Simulation summary

compound  case  theory  remark  segregation energy from the fifth atomic layer to the top atomic layer (a covered site) (negative if favourable) [eV]  segregation energy from the fifth atomic layer to the top atomic layer (a site that bears an adatom) (negative if favourable) [eV]  segregation energy from the fifth atomic layer to the third atomic layer (negative if favourable) [eV]
H-covered AlN(0001)-2×2 with N adatoms  neutral Ga atom on Al's site, 1.00 nm² cell  HSE06-D3(BJ)//r2SCAN+rVV10  r2SCAN+rVV10 missed its lab check  -0.38  -0.20  -0.23